DFT results

[VASP (PBE)] Sn in a dilute Cu–Sn alloy at 230 °C: vacancy-impurity binding energy E_B = 0.393 eV, impurity relaxation volume = 11.8 Å3, activation energy of diffusion of the solute = 1.51 eV, log base 10 of the solute diffusivity in square centimeters per second = -17.16